orthorhombic strontium pyrotantalate in Cmc2<sub>1</sub>, (001) biaxial strain, ε = +2% by SevenNet-l3i5 (machine-learned potential) (remark: doubtful) => E<sub>strained</sub> − E<sub>unstrained</sub> 9.507 meV atom⁻¹, half-trace of the in-plane stress tensor (compression negative) 5.174 GPa
D022 niobium trialuminide, [100], [001] shear strain component = +2.25% by SevenNet-0 (machine-learned potential) => E<sub>strained</sub> − E<sub>unstrained</sub> 0.632 meV atom⁻¹, tangential stress 0.567 GPa
orthorhombic FeCr<sub>3</sub> in Cmcm, (001) biaxial strain, ε = -1.6% by MEAM (force field) => E<sub>strained</sub> − E<sub>unstrained</sub> 7.428 meV atom⁻¹, half-trace of the in-plane stress tensor (compression negative) -6.512 GPa
Fe5Co4Pt in P4/mmm, +2.4% uniaxial strain along [001] by EAM (force field) (remark: doubtful: it relaxed to a cell whose proportions differ from the given one's by over 8%) => E<sub>strained</sub> − E<sub>unstrained</sub> 1.736 meV atom⁻¹, applied uniaxial stress (σ > 0 for tension) 1.990 GPa
Fe4CoNi3 in P4mm, +1% biaxial strain in the (100) plane by MACE-MPA-0 (machine-learned potential) => E<sub>strained</sub> − E<sub>unstrained</sub> 2.647 meV atom⁻¹, half-trace of the in-plane stress tensor (compression negative) 3.650 GPa
ε-InAu<sub>3</sub>, (001) biaxial strain, ε = +1.5% by SOGGA (remark: doubtful) => E<sub>strained</sub> − E<sub>unstrained</sub> 3.420 meV atom⁻¹
ordered HgS0.2Se0.2Te0.6 in No. 160, biaxially strained by +0.8% in the (0001) plane by Stillinger-Weber (force field) => E<sub>strained</sub> − E<sub>unstrained</sub> 0.948 meV atom⁻¹, half-trace of the in-plane stress tensor (compression negative) 0.617 GPa
ilmenite cadmium metastannate, +2% [11-20] uniaxial strain, lateral dimensions fixed by LDA => E<sub>strained</sub> − E<sub>unstrained</sub> 4.376 meV atom⁻¹, applied uniaxial stress (σ > 0 for tension) 5.413 GPa
rhombohedral perovskite NiLaO<sub>3</sub>, under uniaxial strain of +1.2% in the [1-100] direction by SevenNet-0 (machine-learned potential) => E<sub>strained</sub> − E<sub>unstrained</sub> 0.505 meV atom⁻¹, applied uniaxial stress (σ > 0 for tension) 1.353 GPa
beta-BBO, under uniaxial strain of -2% in the [0001] direction by r2SCAN => E<sub>strained</sub> − E<sub>unstrained</sub> 0.876 meV atom⁻¹, applied uniaxial stress (σ > 0 for tension) -1.046 GPa
monoclinic arsenic telluride, under uniaxial strain of +2% in the [001] direction by r2SCAN+D3(BJ) => E<sub>strained</sub> − E<sub>unstrained</sub> 1.250 meV atom⁻¹, applied uniaxial stress (σ > 0 for tension) 0.704 GPa
B20 cobalt monogermanide in P2<sub>1</sub>3, biaxially strained by +1.5% in the (111) plane, cell otherwise fixed by optPBE-vdW => E<sub>strained</sub> − E<sub>unstrained</sub> 5.205 meV atom⁻¹, half-trace of the in-plane stress tensor (compression negative) 4.351 GPa